We ran AM05 on monoclinic Nb6C5 (biaxially strained by +2.4% in the (001) plane) and found that its density of states within about 0.4 eV of the Fermi level is 0.355 states/eV per atom.